Simulation summary

## titanium germanide Ti₅Ge₃ [P6₃/mcm, hexagonal], Si substitutional on Ge, 1 in 12
MS0 results
density of electronic states g(E) within roughly 0.4 eV on either side of the Fermi level: 0.631 states/eV per atom

## titanium molybdenum silicide Ti₂Mo₃Si₃ [Ibam, orthorhombic]
LDA results
density of electronic states g(E) within roughly 0.4 eV on either side of the Fermi level: 0.644 states/eV per atom

## strontium silver arsenide SrAg₆As₂ [P4/mmm, tetragonal], neutral antisite Sr on the Ag sublattice (site 3 of 3), 36-atom cell
MN15-L results
density of electronic states g(E) within roughly 0.4 eV on either side of the Fermi level: 0.319 states/eV per atom

## PtPd8 [I4/mmm]
HSE06 results
density of electronic states g(E) within roughly 0.4 eV on either side of the Fermi level: 1.312 states/eV per atom

## lanthanum palladium silicide La₂Pd₃Si₃ [Pmmn, orthorhombic]
r2SCAN results
density of electronic states g(E) within roughly 0.4 eV on either side of the Fermi level: 0.549 states/eV per atom

## zirconium niobium carbide Zr₂Nb₂C₃ [R3̄m, rhombohedral]
optB88-vdW results
density of electronic states g(E) within roughly 0.4 eV on either side of the Fermi level: 0.533 states/eV per atom

## ScPdCuSn [F-43m]
r2SCAN results
density of electronic states g(E) within roughly 0.4 eV on either side of the Fermi level: 0.338 states/eV per atom

## Ba2 P1 Pd6 Si1 [R3̄m, rhombohedral], neutral antisite Si on the Pd sublattice, 30-atom cell
HSE06 results
density of electronic states g(E) within roughly 0.4 eV on either side of the Fermi level: 0.289 states/eV per atom

## Hf3TaSe8 [P-3m1]
HSE06+D3(BJ) results
density of electronic states g(E) within roughly 0.4 eV on either side of the Fermi level: 0.203 states/eV per atom

## Eu3Cu2Zn2P4 [P-3m1], neutral P-on-Cu antisite, 33-atom cell
HSE06 results
density of electronic states g(E) within roughly 0.4 eV on either side of the Fermi level: 0.098 states/eV per atom
spin polarization near the Fermi level: 64.48 %
M_tot per cell: 63 μB
maximum local spin moment: 6.906 μB

## Ti₄Pd₅Zn intermetallic [P4/mmm, tetragonal], Au substitutional on Pd (site 3 of 3), 1 in 20
r2SCAN results
density of electronic states g(E) within roughly 0.4 eV on either side of the Fermi level: 0.975 states/eV per atom

## iron germanide Fe₁₃Ge₃ [Pm3̄m, cubic]
r2SCAN+rVV10 results
density of electronic states g(E) within roughly 0.4 eV on either side of the Fermi level: 0.642 states/eV per atom
spin polarization near the Fermi level: -43.88 %
maximum local spin moment: 2.862 μB